DFT results

When orthorhombic C₄Hf₅N [Immm, orthorhombic] is calculated with DFT (r2SCAN), the compression modulus is 253 GPa.
When orthorhombic BiSb₃Y₄ [Cmmm, orthorhombic] is calculated with hybrid DFT (HSE06) (remark: doubtful: it includes the strain energy of another functional's geometry), the ΔE relative to the I4/mmm configuration is -0.828 meV atom⁻¹.
When tetragonal AgFe₂Ni₄Pt [P4/mmm, tetragonal] is calculated with DFT (LDA), the compression modulus is 231 GPa.
When hexagonal AlV₃ [P6₃/mmc, hexagonal] is calculated with r2SCAN+rVV10 (remark: doubtful: the average over energy may be far from the value at the Fermi level itself, and can even change the other way), the near-Fermi-level density of states (DOS, window half-width ≈ 0.2 eV) is 1.325 states/eV per atom.
We ran DFT (r2SCAN) on C15 Cr₂Zr (remark: without LO-TO splitting) and found that its highest-frequency Γ mode without LO–TO splitting is 329 cm-1.
When triclinic NaC₉H₇O₇ [P1̄, triclinic] is calculated with r2SCAN+D3(BJ), the calculated energy band gap is 3.47 eV.
When Ag5FCl4 [I4/mmm] (-1.2% biaxial strain in the (001) plane) is calculated with GFN1-xTB (tight binding), the cell volume per atom is 21.6 Å^3/atom.
When rhombohedral Ag₃SeTaTe₃ [R3m, rhombohedral] is calculated with hybrid DFT (HSE06), the calculated smallest valence-to-conduction band gap at the same k-point is 0.761 eV.